DFT results

O vacancy with 2 N in place of 2 O beside it near the interface of amorphous Al<sub>2</sub>O<sub>3</sub> on amorphous InGaZnO<sub>4</sub>, 5.1 Å from interface 1 on the amorphous Al<sub>2</sub>O<sub>3</sub> side
functional: DFT-HSE06
remark: one site in one model; a metastable level; the glass itself may hold the carrier; the defect moves or rebonds away from this site; includes a wider rearrangement of the stack; this method missed its lab check
(+2/+1) charge transition level above the a-InGaZnO<sub>4</sub> VBM: 2.46 eV
(+1/0) charge transition level above the a-InGaZnO<sub>4</sub> VBM: 1.93 eV

S-decorated O vacancy near the interface of amorphous SiO<sub>2</sub> on amorphous InGaZnO<sub>4</sub> (interface model 2), 0.4 Å from interface 1 on the amorphous SiO<sub>2</sub> side
functional: DFT-r2SCAN
remark: one site in one model; includes a wider rearrangement of the stack; the same calculation in HSE06 missed its lab check
(+2/0) charge transition level above the a-InGaZnO<sub>4</sub> VBM: 0.24 eV